crystal  case  functional  remark  result
Si(001)-(2×1), bare except at the reaction site  reaction SiH2* → SiH* + H* (decomposition of an adsorbed fragment; the group's H moves to a surface Si atom that is bonded to its site) bridging neighbouring atoms of two dimers in one row (Si and Si), cell cross-section 2.36 nm² parallel to the surface  transition-state theory on rev-vdW-DF2//r2SCAN+rVV10  r2SCAN+rVV10 missed its lab check on barriers; the reference surface relaxed to a lower form  log₁₀ of the first-order rate constant for barrier crossing at 400 °C, in s⁻¹ 7.9; log₁₀ of the first-order rate constant for barrier crossing at 600 °C, in s⁻¹ 9.1; log₁₀ of the first-order rate constant for barrier crossing at 800 °C, in s⁻¹ 9.9; log₁₀ of the first-order rate constant for barrier crossing at 1000 °C, in s⁻¹ 10.4
pristine W(110) surface  reaction F* + BF2* → BF3 (ligand's removal by a reducing agent's fragment; following BF3 → BF2* + F*; the grafted B is bonded to two W of the surface), cell cross-section 1.13 nm² parallel to the surface  transition-state theory on r2SCAN+rVV10  not checked against measurements; the products lie above the transition state  log₁₀ of the first-order rate constant for barrier crossing at 100 °C, in s⁻¹ 8.8; log₁₀ of the first-order rate constant for barrier crossing at 200 °C, in s⁻¹ 9.6; log₁₀ of the first-order rate constant for barrier crossing at 300 °C, in s⁻¹ 10.1; log₁₀ of the first-order rate constant for barrier crossing at 400 °C, in s⁻¹ 10.5
Ru(0001) at a terrace loading of 1.0 Br/nm²  etch step *Ru + *Br → RuBr(g) (the Ru is an adatom, and takes Br from the terrace), simulation cell with a 1.01 nm² cross-section parallel to the surface  transition-state theory on RPBE//r2SCAN+rVV10  not checked against measurements; a structure isn't fully relaxed; the products lie above the transition state  log10 of the barrier-crossing rate constant in s⁻¹ at 25 °C 6.9; log10 of the barrier-crossing rate constant in s⁻¹ at 250 °C 9.5; log10 of the barrier-crossing rate constant in s⁻¹ at 600 °C 10.8
H-covered Si(001)-2×1, with its top three layers of Ge  reaction H* + H* → H2(g) (recombinative desorption; both atoms leave one Ge atom) with both atoms from the first of two neighbouring top atoms that aren't dimerised (GeH-H and GeH-H), cell cross-section 2.36 nm² parallel to the surface  transition-state theory on rev-vdW-DF2//r2SCAN+rVV10  r2SCAN+rVV10 missed its lab check on barriers  log₁₀ of the first-order rate constant for barrier crossing at 400 °C, in s⁻¹ 3.0; log₁₀ of the first-order rate constant for barrier crossing at 600 °C, in s⁻¹ 5.5; log₁₀ of the first-order rate constant for barrier crossing at 800 °C, in s⁻¹ 7.1; log₁₀ of the first-order rate constant for barrier crossing at 1000 °C, in s⁻¹ 8.1
amorphous SiO2 slab terminated with OH at an areal density of 4.1 nm⁻²  etch step (*O)2Si(OH)2 + H2O(g) + NH3(g) → (*O)Si(OH)3 + *OH + NH3(g) (H2O breaking the Si-O back bond, with NH3 as the proton's relay; once the site has reacted with 1 H2O), initial d(Si-O) = 1.61, 1.63, 1.63, 1.63 Å at the reacting Si, 1.63 Å bond broken, cell area 1.45 nm²  transition-state theory on RPBE//r2SCAN+rVV10  r2SCAN+rVV10 missed its lab check on barriers; a higher saddle may lie on the way; one patch of a glass that a learned potential made; one site of one small amorphous model; the products lie above the transition state; the surface is metastable, as it has a lower form  base-10 logarithm of the first-order rate constant in s⁻¹ for reaction of the adsorbed reactant at 25 °C -8.5; base-10 logarithm of the first-order rate constant in s⁻¹ for reaction of the adsorbed reactant at 250 °C 0.4; base-10 logarithm of the first-order rate constant in s⁻¹ for reaction of the adsorbed reactant at 600 °C 5.1
4H-SiC(000-1) passivated with hydrogen except at the sites involved  reaction CH3* + H* → CH2* + H2(g) (elimination from an adsorbed fragment; the group's H leaves with the other site's H) at two neighbouring top atoms (C-CH3 and C-H), calculated in a cell of 0.98 square nanometers  transition-state theory on RPBE//r2SCAN+rVV10  not checked against measurements  base-10 logarithm of the rate constant in s⁻¹ for crossing the activation barrier at 1100 °C 1.5; base-10 logarithm of the rate constant in s⁻¹ for crossing the activation barrier at 1350 °C 3.7; base-10 logarithm of the rate constant in s⁻¹ for crossing the activation barrier at 1600 °C 5.3
otherwise clean Si(001)-(2×1) with the first atom dimerised to one Sb atom  reaction Cl* + H* → HCl(g) (recombinative desorption) at neighbouring atoms of two dimers in one row (Si-Cl and Si-H), cell cross-section 2.36 nm² parallel to the surface  transition-state theory on rev-vdW-DF2//r2SCAN+rVV10  r2SCAN+rVV10 missed its lab check on barriers; the products lie above the transition state; the saddle may be that of another motion  log₁₀ of the first-order rate constant for barrier crossing at 400 °C, in s⁻¹ -4.2; log₁₀ of the first-order rate constant for barrier crossing at 600 °C, in s⁻¹ 0.0; log₁₀ of the first-order rate constant for barrier crossing at 800 °C, in s⁻¹ 2.6; log₁₀ of the first-order rate constant for barrier crossing at 1000 °C, in s⁻¹ 4.4
clean AlN (11-20)  reaction Mg (adatom) + Al (top layer) → Mg (top layer) + Al (adatom) (an adatom's exchange into the top layer), cell cross-section 1.07 nm² parallel to the surface  transition-state theory on rev-vdW-DF2//r2SCAN+rVV10  not checked against measurements  log₁₀ of the first-order rate constant for barrier crossing at 1100 °C, in s⁻¹ 7.3; log₁₀ of the first-order rate constant for barrier crossing at 1350 °C, in s⁻¹ 8.2; log₁₀ of the first-order rate constant for barrier crossing at 1600 °C, in s⁻¹ 8.8